When the (11-20) surface of Sc2SbS (R3m) (3.7 Å film) is calculated with DFT (r2SCAN), the E<sub>vac</sub> − E<sub>F</sub> is 3.98 eV.

We ran r2SCAN+SOC on a (0 0 1) slab of InZn<sub>5</sub>Zr<sub>6</sub> (Immm) (6.5 Å thick film) and found that its E<sub>vac</sub> − E<sub>F</sub> is 3.87 eV.

We ran vdW-DF3-opt2 on a (10-10) slab of GaZnNi<sub>4</sub>Hf<sub>2</sub> (P-3m1) (10.5 Å thick film) and found that its E<sub>vac</sub> − E<sub>F</sub> is 4.13 eV.

When a (1 0 0) slab of Rh<sub>3</sub>BSn (P4/mbm) (11.4 Å thick film) is calculated with DFT (r2SCAN), the E<sub>vac</sub> − E<sub>F</sub> is 4.26 eV.

We ran r2SCAN+SOC on a (1 1 0) slab of AlNiRh<sub>2</sub> (Fm-3m) (4.2 Å thick film) and found that its E<sub>vac</sub> − E<sub>F</sub> is 4.76 eV.

We ran vdW-DF2 on a (11-20) slab of ordered In<sub>0.75</sub>Ga<sub>0.25</sub>N (R-3m) (8.0 Å thick film) and found that its E<sub>vac</sub> − E<sub>F</sub> is 4.70 eV.

We ran DFT (LDA) on a free-standing 2D crystal of SnMo<sub>2</sub>WS<sub>8</sub> (Pm) (2L) and found that its E<sub>vac</sub> − E<sub>F</sub> is 5.92 eV.

When a (10-10) slab of Mn<sub>3</sub>Sc<sub>2</sub>Ge (P6<sub>3</sub>/mmc) (4.2 Å thick film) is calculated with hybrid DFT (HSE06) (remark: doubtful), the E<sub>vac</sub> − E<sub>F</sub> is 3.09 eV.

When a (1 0 0) slab of YGeS (I4/mmm) (3.7 Å thick film) is calculated with DFT (LDA), the E<sub>vac</sub> − E<sub>F</sub> is 4.65 eV.

We ran rev-vdW-DF2 on a (1 1 0) slab of Al<sub>4</sub>Ir<sub>5</sub>W (P4/mmm) (6.2 Å thick film) and found that its E<sub>vac</sub> − E<sub>F</sub> is 5.21 eV.

We ran hybrid DFT (HSE06) on a (1 1 0) slab of NiMg<sub>5</sub> (P4/mmm) (4.4 Å thick film) and found that its E<sub>vac</sub> − E<sub>F</sub> is 3.37 eV.

We ran hybrid DFT (HSE06) on a (010) film of Sc3As2S (about 8 Å thick) and found that its E<sub>vac</sub> − E<sub>F</sub> is 3.30 eV.